First-principles data

Calculations on a (010) slab of In₂CdCu₂Se₅ [Cm] (4.1 Å film) with PBEsol yield an electron affinity χ of 4.01 eV. With LDA+SOC, we obtain for a freestanding sheet of YSiTe₃ [P3̄1m] (2 layers) an electron affinity χ of 4.95 eV. Calculations on a freestanding sheet of Mo₅S₆Se₄ [Cm] (1 layer) with HSE06+D3(BJ) yield an electron affinity χ of 4.03 eV. With HSE06, we obtain for a neutral Sn vacancy (VSn) (next to 3 S and 3 Se) in a sheet of PtSn₂S₄Se₂ (27-atom cell) (remark: doubtful) an electron affinity χ of 5.21 eV. Calculations on a (100) slab of In₄TlI₅ [Immm] (9.6 Å film) with PBEsol yield an electron affinity χ of 3.08 eV. Calculations on the (100) surface of HgS [Pmn21] (3.8 Å film) with HSE06 yield an electron affinity χ of 4.00 eV. Calculations on the (110) surface of CuSbS2 [C2/c] (14.7 Å film) with PBEsol yield an electron affinity χ of 4.47 eV. Experiment gives CuSbS2 (phase not stated) an electron affinity of 3.43 eV (measured ionisation energy minus 300 K indirect gap, XPS and optical absorption). With LDA, we obtain for a (010) slab of InHg₂AgS₄ [Cm] (10.3 Å film) an electron affinity χ of 4.99 eV. With N12, we obtain for a (010) slab of Bi₂Pb₂RbCs [Imm2] (10.5 Å film) an electron affinity χ of 2.69 eV. With r2SCAN, we obtain for a (010) slab of Cu₂MgSiSe₃Te [Cm] (8.2 Å film) an electron affinity χ of 3.65 eV. Calculations on a freestanding sheet of orange mercuric iodide [I4₁/amd] (2 layers) with TASK yield an electron affinity χ of 4.24 eV. With r2SCAN, we obtain for a (100) slab of β-CrRbCl₃ [C2/m] (6.0 Å film) (remark: not the ground state) an electron affinity χ of 2.81 eV.